## CoFe₂Ge (P4/mmm, #123), -1% (100) biaxial strain
DFT (r2SCAN) results
lowest optical phonon at the zone centre (negative if imaginary): 166.5 cm⁻¹

## SrBaFr₂F₆ (Fm-3m, #225), (111) in-plane biaxial strain of +2%, no out-of-plane cell relaxation
hybrid DFT (HSE06) results
lowest optical phonon at the zone centre (negative if imaginary): -52.61 cm⁻¹

## YAuTe2 (R-3m)
PET-OMat-S (machine-learned potential) results
lowest optical phonon at the zone centre (negative if imaginary): 43.03 cm⁻¹
mean lattice thermal conductivity at 300 K: 1.217 W/(m K)
lattice thermal conductivity across the c axis at 300 K: 1.028 W/(m K)
lattice thermal conductivity along the c axis at 300 K: 1.595 W/(m K)
mean lattice thermal conductivity at 300 K with a single isotope of each element: 1.220 W/(m K)

## Zn₂Cd₃Te₅ (R3m, #160), uniaxially strained by +3% along [11-20], zero transverse strain
PET-OMat-S (machine-learned potential) results
lowest optical phonon at the zone centre (negative if imaginary): 23.13 cm⁻¹

## Co2NiAl (P4/mmm), at 3 GPa
MACE-MPA-0 (machine-learned potential) results
lowest optical phonon at the zone centre (negative if imaginary): 146.0 cm⁻¹

## GaNaS₂ (P-3m1, #164)
PET-OMat-S (machine-learned potential) results
lowest optical phonon at the zone centre (negative if imaginary): 106.6 cm⁻¹

## V₄NbSc (F-43m, #216)
DFT (r2SCAN) results
lowest optical phonon at the zone centre (negative if imaginary): -95.71 cm⁻¹

## Ga₂Au₂Ba (I4/mmm, #139)
SevenNet-0 (machine-learned potential) results
lowest optical phonon at the zone centre (negative if imaginary): 45.18 cm⁻¹

## Cd₂GeTe₄ (I-4, #82)
HSEsol results
lowest optical phonon at the zone centre (negative if imaginary): 45.25 cm⁻¹

## Au₂TaZr₅ (P-4m2, #115)
hybrid DFT (HSE06) results
lowest optical phonon at the zone centre (negative if imaginary): 90.43 cm⁻¹

## PbMgSe₂ (P-3m1, #164)
PET-OMAD-S (machine-learned potential) results
lowest optical phonon at the zone centre (negative if imaginary): 62.84 cm⁻¹

## Al₃ZnLa₂ (R-3m, #166), lattice fixed to that of Sc₂ZnAl₃
PET-MAD-S 1.6 (machine-learned potential) results
lowest optical phonon at the zone centre (negative if imaginary): 128.9 cm⁻¹

## AlCoMn₂ (F-43m, #216), uniaxial strain ∥ [001]: +1%
MACE-MPA-0 (machine-learned potential) results
lowest optical phonon at the zone centre (negative if imaginary): 164.6 cm⁻¹

## InAlLu₂O₆ (P2₁/c, #14)
MACE-MPA-0+D3(BJ) (machine-learned potential) results
lowest optical phonon at the zone centre (negative if imaginary): 74.46 cm⁻¹

## BeMgSbH (P3m1, #156)
PET-OMAD-S (machine-learned potential) results
lowest optical phonon at the zone centre (negative if imaginary): 113.3 cm⁻¹

## KTaO3 (Pm-3m), +1% uniaxial strain along [111]
DFT (PBEsol) results
lowest optical phonon at the zone centre (negative if imaginary): 25.47 cm⁻¹

## NiSi2 (Fm-3m), +4.5% shear strain between [110] and [001]
DFT (r2SCAN) results
lowest optical phonon at the zone centre (negative if imaginary): 297.5 cm⁻¹

## Ga₂FeS₄ (P-42m, #111)
hybrid DFT (HSE06) results
remark: not the ground state
lowest optical phonon at the zone centre (negative if imaginary): 102.4 cm⁻¹

## TiIrCo4 (F-43m)
DFT (r2SCAN) results
remark: doubtful
lowest optical phonon at the zone centre (negative if imaginary): 115.3 cm⁻¹

## Ga₄InP₅ (I-4m2, #119)
hybrid DFT (HSE06) results
lowest optical phonon at the zone centre (negative if imaginary): 67.03 cm⁻¹

## Ag₂AuPt (R3m, #160)
DFT (r2SCAN) results
lowest optical phonon at the zone centre (negative if imaginary): 39.70 cm⁻¹

## AlB₄N₄P (R3m, #160)
PET-MAD-S 1.6 (machine-learned potential) results
lowest optical phonon at the zone centre (negative if imaginary): 161.7 cm⁻¹

## CuPd₂Zn (Fm-3m, #225), lattice fixed to that of MgPd₂Cu
hybrid DFT (HSE06) results
lowest optical phonon at the zone centre (negative if imaginary): 135.9 cm⁻¹

## Sc2RhAu (P4/mmm)
DFT (PBEsol) results
lowest optical phonon at the zone centre (negative if imaginary): 82.81 cm⁻¹

## CuNi₄Sc (F-43m, #216)
DFT (r2SCAN) results
lowest optical phonon at the zone centre (negative if imaginary): 123.5 cm⁻¹

## Mo₄TaCN₄ (P3m1, #156)
SevenNet-0 (machine-learned potential) results
lowest optical phonon at the zone centre (negative if imaginary): 54.97 cm⁻¹

## NaHS (I4/m, #87)
DFT (PBEsol) results
lowest optical phonon at the zone centre (negative if imaginary): 38.44 cm⁻¹
mean electronic relative permittivity: 3.796
long-wavelength refractive index (mean over directions): 1.948
birefringence (extraordinary less ordinary index): -0.145

## Nb2WO8 (Cm)
DFT (r2SCAN) results
lowest optical phonon at the zone centre (negative if imaginary): -156.7 cm⁻¹
mean electronic relative permittivity: 5.041
long-wavelength refractive index (mean over directions): 2.245

## AgPd (P-6m2, #187)
optB88-vdW results
lowest optical phonon at the zone centre (negative if imaginary): 76.75 cm⁻¹

## Mg3Te2Se (Immm)
hybrid DFT (HSE06) results
lowest optical phonon at the zone centre (negative if imaginary): 52.54 cm⁻¹

## InCd₂PN₄ (Pmn2₁, #31)
PET-OMat-S (machine-learned potential) results
lowest optical phonon at the zone centre (negative if imaginary): 70.29 cm⁻¹

## PdKCsGe₂ (P-6m2, #187), +2% (10-10) biaxial strain
DFT (r2SCAN) results
lowest optical phonon at the zone centre (negative if imaginary): 22.58 cm⁻¹